| Formula | Space group | System | Theory | Remark | Result |
|---|---|---|---|---|---|
| Ta3W2 | R-3m | - | PET-OMAD-S (machine-learned potential) | - | volume 17 Å3/atom |
| Ti2Hf2CN3 | Imm2 | - | r2SCAN | - | DOS within ~0.2 eV of E_F 0.317 states/eV per atom |
| GeSi3C6 | Cm | - | HSEsol | - | computed energy gap 0.0 eV |
| SrCa2Zn | P4mm | - | PBEsol | without LO-TO splitting | top zone-centre optical mode 163 cm-1 |
| CoNiGaHg | Pmmm | - | r2SCAN | doubtful: two programs disagree under PBEsol | mixing energy relative to CoNiGa2 and CoNiHg2 in the P4/mmm structure 155.9 meV/atom |
| CsYS2O8 | P-3m1 | - | PBEsol | doubtful | orientationally averaged effective hole mass (harmonic average) 3.922 m_0 |
| NaLiS | F-43m | - | PBEsol+D3(BJ) | without LO-TO splitting | top zone-centre optical mode 309 cm-1 |
| VPd3 | Pm-3m | +1.6% (111) biaxial strain | PBEsol+DMFT | not the ground state | largest screened d-shell local moment in the paramagnetic phase 1.808 Bohr magnetons; largest instantaneous d-shell magnetic moment 2.486 Bohr magnetons; QP mass enhancement 2.680 |